First-principles data

At the r²SCAN+D4 level, a two-dimensional structure of Li2SeI6 in R-3, No. 148 (2 layers) shows an electron affinity (EA) of 4.6 eV.

According to LDA, a two-dimensional structure of CdPSe2S in C2/m, No. 12 (1 layer) has a calculated E_g^dir of 1.862 eV.

According to r²SCAN+rVV10, a neutral Ta vacancy (site 3 of 4) in TiTa4NbC6 in P3m1 (48-atom cell, from the pure elements) has a ΔE_f of 4.0 eV.

At the MACE-MPA-0 (machine-learned potential) level, Ni4Zr3Ge4 in Immm, No. 71 shows an average volume per atom of 15 Å3/atom.